Compound	Space group	System	Method	Remark	Result
Cu3TaTe4	P-43m	(100) surface	RPBE	on (100), C next to Cu, O to Cu and Te	activation barrier Ea for CO2(ads) dissociation calculated with the RPBE functional 2.78 eV; RPBE energy barrier for dissociative chemisorption of CO2(g) 2.69 eV; final-state energy EFS for CO2 dissociation (adjacent fragments, RPBE) 2.09 eV; ETS for CO2 dissociation in RPBE 2.69 eV
BaMo3Se3	P63/m	(10-10) surface	RPBE	on (10−10), next to Ba	activation barrier Ea for CO2(ads) dissociation calculated with the RPBE functional 0.75 eV; final-state energy EFS for CO2 dissociation (adjacent fragments, RPBE) -0.60 eV
BaYCuS3	Cmcm	(130) surface	RPBE	on (130), C next to Cu, O to S and Y	activation barrier Ea for CO2(ads) dissociation calculated with the RPBE functional 2.84 eV; RPBE energy barrier for dissociative chemisorption of CO2(g) 2.67 eV; ETS for CO2 dissociation in RPBE 2.67 eV